Computed values

Task: estimate the r²SCAN result for interstitial hydrogen (H_i) in Lu4Co7Ga [R-3m].
Answer: binding energy of one added H atom 0.16 eV, volume that one added H atom takes up 2.3 Å³, change of the cell's net moment with one H atom added -0.86 μB and net moment lost on adding one H atom 0.86 μB

Q: What does r²SCAN+U+rVV10 give for Cu16Al16Si4O41 [Cm]?
A: The density is 4.60 g/cm³, the energy above competing phases is 48 meV/atom and the states at Fermi level is 0.10 per eV per atom.